compound  space group  case  measured  functional  remark  result
tetragonal V₂GaS₄  I4₁/amd, No. 141  +2% uniaxial strain along [110]  -  PET-OMat-S (machine-learned potential)  -  energy relative to the unstrained cell 2.028 meV/atom; uniaxial stress, positive in tension 1.796 GPa
Hf5MoC6  C2/m  -  -  r²SCAN  -  mean distance from the Mo site to its 6 nearest neighbours 2.256 Å
trigonal ordered Sn₀.₃₇₅Ge₀.₂₅Si₀.₃₇₅  P3m1, No. 156  at 1 GPa  -  r2SCAN+rVV10  -  density of states within about 0.2 eV of the Fermi level 0.150 states/eV per atom
AlB2-type NbB2  P6/mmm  +6.75% shear strain between [1-100] and [11-20]  -  PBEsol+DMFT  -  largest lasting moment of a d shell in the paramagnet 0.084 μB; largest instantaneous moment of a d shell 1.677 μB; mass enhancement of the quasiparticles 1.061
orthorhombic TlAlPAs  Pmm2, No. 25  on the lattice of InAlPAs  -  GW (G0W0@HSE06)  -  calculated smallest direct gap 1.030 eV
trigonal VSnS₂Se₂  P3̄m1, No. 164  -  -  rev-vdW-DF2  -  formation energy -0.57 eV/atom
BaPbHgO2I2  Cm  -  -  MACE-MPA-0+D3(BJ) (machine-learned potential)  -  bulk modulus 34 GPa
trigonal Sr₃Ag₂Zn₂P₄  P3̄m1, No. 164  +1.2% biaxial strain in the (10-10) plane  -  PBEsol  -  volume 21.9 Å³/atom
hexagonal CaCuAs  P6̄m2, No. 187  -  -  PBEsol  -  calculated band gap 0.00 eV
tetragonal Zr₄TaC₄  I4/m, No. 87  -  -  HSE06  -  calculated band gap 0.00 eV
SrSi2-type BaSi₂  -  -  BaSi2 (Pnma): formation enthalpy -36.6 kcal/mol (298 K)  LAK  doubtful: it includes the strain energy of another functional's geometry  formation energy -0.31 eV/atom
orthorhombic CaIrSn₂  Cmcm, No. 63  -  -  PBEsol  -  reflectance at 589 nm 50.17 %; refractive index at 589 nm 3.256; extinction coefficient at 589 nm 2.833; refractive index at 193 nm 1.416; extinction coefficient at 193 nm 2.301